{"compound": "cubic diamond (C)", "system": "H on a lattice site (H_C), charge -1, 2 unpaired electrons, H relaxed off the site, no free-carrier scattering, 1e20 defects/cm³", "method": "HSE06 (partly with r2SCAN force constants) + T-matrix and Boltzmann transport", "remark": "the same calculation in r2SCAN missed its lab check on dopants that give free carriers; leaves out scattering by the defect's spin or reorientation; from a small supercell, whose images affect the defect strongly", "mean inverse phonon lifetime at 4 THz from defect-induced force-constant changes alone [ns⁻¹]": 0.33, "mean inverse phonon lifetime at 6 THz from defect-induced force-constant changes alone [ns⁻¹]": 2.1, "mean inverse phonon lifetime at 8 THz from defect-induced force-constant changes alone [ns⁻¹]": 15, "mean inverse phonon lifetime at 12 THz from defect-induced force-constant changes alone [ns⁻¹]": 58, "mean inverse phonon lifetime at 16 THz from defect-induced force-constant changes alone [ns⁻¹]": 160, "mean inverse phonon lifetime at 24 THz from defect-induced force-constant changes alone [ns⁻¹]": 100}
{"compound": "capacitor at V = 0 (film: wurtzite GaN (0001), both electrodes: RuO2 (101) with O termination)", "system": "8 cation planes thick, rutile RuO2 strained to fit the film, single domain, at the interface that the polarization points away from", "method": "r2SCAN+rVV10", "remark": "not checked against measurements; the electrode is strained by up to 5.2%; an electrode reconstructed; an interface reacted", "areal density of N-N bonds [per nm²]": 1.4, "shortest length of N-N bonds [Å]": 1.38, "mean length of N-N bonds [Å]": 1.38}
{"compound": "single Pd atom on unsupported 1H-phase MoSe2 monolayer with one Mo atom removed", "method": "r2SCAN+rVV10", "remark": "this method missed its lab check", "E_bind at the most favourable binding site, free-atom reference, positive when bound [eV]": 6.58, "penetration transition-state energy vs. free atom [eV]": -6.51, "adsorption energy at the most stable site relative to bulk Pd, negative if more stable than the bulk [eV]": -2.15, "transition-state energy for passing through the sheet, relative to bulk Pd [eV]": -2.07, "energy change from an adatom on the pristine sheet to the most stable site [eV]": -4.10, "energy relative to an adatom on the pristine sheet at the transition state for passing through [eV]": -4.02}
{"compound": "gaseous MoCl5(AsH3)", "system": "name: (arsine)pentachloromolybdenum", "method": "binary-encounter-Bethe (BEB) theory on Hartree-Fock orbitals with an ωB97M-V threshold", "remark": "not checked against measurements; its ionization threshold is unsure; Hartree-Fock's electronic state may differ from DFT's", "total electron ionization (EI) cross-section maximum [Å²]": 23.5, "peak position of the electron-impact ionization cross section [eV]": 71}
{"compound": "amorphous Si2N2O surface bearing 1.7 NH2 groups, 3.4 OH groups and 3.4 NH groups per square nanometer", "system": "etch step (*NH)2(*O)Si(OH) + HF(g) + HF(g) → (*NH)(*O)SiF(OH) + *NH2 + HF(g) (HF breaking the Si-N back bond, with a second HF as the proton's relay), at the Si that starts bonded to O at 1.62, O at 1.66, N at 1.70 and N at 1.73 Å, whose 1.73 Å bond breaks, 1.18 nm² cell", "method": "r2SCAN+rVV10", "remark": "its edge-sharing tetrahedra may be unusually reactive; one patch of a glass that a learned potential made; one site of one small amorphous model; the surface is metastable, as it has a lower form", "r(Si–F) (newly formed bond, product) [Å]": 1.60, "r(N–H) (newly formed bond, product) [Å]": 1.01}
{"compound": "amorphous In-Zn oxide (In:Zn = 1:1)", "system": "O atom (bonded to 4 In; 2.73 Å from the defect) at interstitial H (charge -1; as H on metal; nearest metals Zn at 1.7 Å, In at 1.8 Å, In at 3.1 Å, Zn at 3.1 Å and In at 3.3 Å)", "method": "HSE06 on r2SCAN geometries", "remark": "such values missed their lab check; a learned potential made the glass; usually not the lowest form at this charge; includes a lasting rearrangement of the glass", "¹⁷O quadrupolar coupling constant C_Q [MHz]": -2.72}
{"compound": "Nb(CO)4 adsorbed on Si-terminated NbSi2(10-12)", "method": "RPBE//rev-vdW-DF2", "remark": "the same calculation in rev-vdW-DF2 missed its lab check; the surface itself rearranges", "E_form using solid Nb and CH4, H2O and H2 gases as references [eV]": 7.23}
{"compound": "an extra O atom in amorphous Ti35Al15N50", "system": "in one cell, at the most stable site, with nearby atoms Al 1.81, Ti 1.96, Ti 2.22, Ti 2.31 Å away, without zero-point energy", "method": "RPBE on rescaled r2SCAN geometries", "remark": "not checked against measurements; a learned potential made the glass", "ΔE_sol per atom from triplet O2(g) at the lowest-energy site [eV]": -4.63}
{"compound": "fcc Cu(111) with one surface Cu vacancy per cell", "system": "89 Å² surface cell", "method": "PBEsol + Boltzmann transport", "remark": "the same calculation in r2SCAN missed its lab check", "1 - p (0 for a specular surface)": 0.312, "one surface's contribution to (ρ − ρ_0)d in a thick film [μΩ cm nm]": 3.60, "diffuse scattering cross-section per defect, σ_diff [Å²]": 9.8, "defect-induced increase in the resistivity-thickness product, scaled to a defect density of 1 nm⁻² [μΩ cm nm]": 1.14}
{"compound": "gas-phase reaction Pt(CO)3(PF3) → Pt(CO)2(PF3) + CO", "method": "a collision-limit estimate on PBE0-D3(BJ)", "remark": "not checked against measurements", "log10 of an upper bound on the high-pressure rate constant in s⁻¹ at 200 °C": 10.5, "log10 of an upper bound on the high-pressure rate constant in s⁻¹ at 300 °C": 12.0, "log10 of an upper bound on the high-pressure rate constant in s⁻¹ at 400 °C": 13.0}
{"compound": "Co segregant at the O-terminated Cu(111)/SiO2(0001) coincidence interface (SiO2 as α-quartz)", "system": "substituting on the most compressed Cu site, one solute atom per 0.66 nm², matched at 4:1 surface cells, rotated by 0°, SiO2 strained by 2.8% and 2.8%", "method": "r2SCAN meta-GGA", "remark": "not checked against measurements; an idealized interface, with no sites tried inside the SiO2", "segregation energy from substitutional solution in bulk copper (negative when the solute is bound) [eV]": -0.05}
{"compound": "amorphous HfO2 film surface with an areal OH density of 6.7/nm²", "system": "reaction [C2H5O]* + Hf(NMe2)4 → NMe2* + [C2H5O]Hf(NMe2)3 (Hf(NMe2)4 = tetrakis(dimethylamido)hafnium) at a full inhibitor layer of ethanol (bound by EtOH + OH* → C2H5O* + H2O; 5.9 per nm²), 1.19 nm² cell", "method": "r2SCAN+rVV10", "remark": "not checked against measurements; from a constrained structure, not a true saddle; one patch of a glass that a learned potential made", "apparent barrier (transition state vs. separated reactants) [eV]": 1.57, "activation barrier from the adsorbed state [eV]": 2.41}
{"compound": "H/Si(100)-(2×1) with H-Si-Si-H dimers", "system": "etch step (*Si)2(*SiH)Si(CH3) + HF(g) → (*Si)2SiF(CH3) + *SiH2 (HF breaking the Si-Si dimer bond), 1.18 nm² cell", "method": "transition-state theory on HSE06-D3(BJ)//r2SCAN+rVV10 with a ωB97M-V cluster correction", "remark": "r2SCAN+rVV10 missed its lab check on barriers", "log10 of the forward rate per vacant site (s⁻¹) from the gas at a reactant partial pressure of 1 Torr and 25 °C": -22.2, "log10 of the forward rate per vacant site (s⁻¹) from the gas at a reactant partial pressure of 1 Torr and 250 °C": -11.4, "log10 of the forward rate per vacant site (s⁻¹) from the gas at a reactant partial pressure of 1 Torr and 600 °C": -5.5, "log10 of the rate constant in s⁻¹ for passage from the adsorbed state through the TS at 25 °C": -15.1}
{"compound": "H-terminated Si(001)-(2×1) apart from the reaction site, with one subsurface Ga atom directly below the reaction site", "system": "reaction SiHCl3(g) → SiHCl2* + Cl* (dissociative adsorption) at the two atoms of one dimer (bare Si and bare Si), 2.36 nm² cell", "method": "HSE06-D3(BJ)//r2SCAN+rVV10", "remark": "r2SCAN+rVV10 missed its lab check on barriers", "activation energy from the adsorbed state [eV]": 0.55, "apparent activation energy (TS relative to the separated reactants) [eV]": 0.00, "reverse activation energy [eV]": 1.83, "overall energy barrier (largest rise from any state to a later one) [eV]": 0.55}
{"compound": "decomposition step of surface-bound cyclic C(CC)CHCHC(CH)CHCH to cyclic C(C)CHCHC(CC)CHCH plus adsorbed H on Ru(0001)", "method": "RPBE//rev-vdW-DF2", "remark": "not checked against measurements", "reaction energy at infinite separation of the adsorbed species [eV]": -0.16}
{"compound": "amorphous Al2O3 film surface with an areal OH density of 7.2/nm²", "system": "reaction O-H* + MoF6 → O-MoF5* + HF at a full inhibitor layer of acetic acid (bound by AcOH + OH* → C2H3O2* + H2O; 5.4 per nm²), less one molecule per cell,, 1.11 nm² cell, gas at 10 Pa", "method": "transition-state theory on rev-vdW-DF2//r2SCAN+rVV10", "remark": "not checked against measurements; one patch of a glass that a learned potential made; the reference layer relaxed to a lower form; the slab has a lower form; with estimated vibrations", "k_B T² d ln k/dT for the reaction from the adsorbed state at 400 °C [eV]": 1.70, "log10 of the first-order rate constant for reaction of the adsorbed species, in s⁻¹, at 400 °C": -2.4, "decadic logarithm of the reverse reaction rate constant, k in s⁻¹, at 400 °C": 2.6, "log10 of the reaction probability per impingement at T = 400 °C": -16.1}